DFT results

Within OFR2, tetragonal TaWNi12Ga2 (space group I4/mmm) (remark: doubtful: it includes the strain energy of another functional's geometry) is found to have an enthalpy of mixing ΔH_mix from the P4/mmm end members WNi6Ga and TaNi6Ga of -3.239 meV atom⁻¹.